Computed values

Calculations on titanium replacing lanthanum (8-fold site) in monoclinic La2SiO5 (sublattice concentration 1/8) with HSE06 yield a substitution energy E_sub of 3.45 eV.
Calculations on bismuth replacing tin in SnCuHf (#139) (sublattice concentration 1/10) with LDA (remark: doubtful: it includes the strain energy of another functional's geometry) yield a substitution energy E_sub of 0.76 eV.
With r²SCAN, we obtain for cobalt replacing silicon in fluorite-type NiSi2 (sublattice concentration 1/32) (remark: doubtful) a substitution energy E_sub of -0.39 eV.
Calculations on S substituting for N (site 5 of 6) in Sc2GaAl3N6 (P3m1) (1 in 24) with LDA (remark: doubtful: it includes the strain energy of another functional's geometry) yield a substitution energy E_sub of 2.79 eV.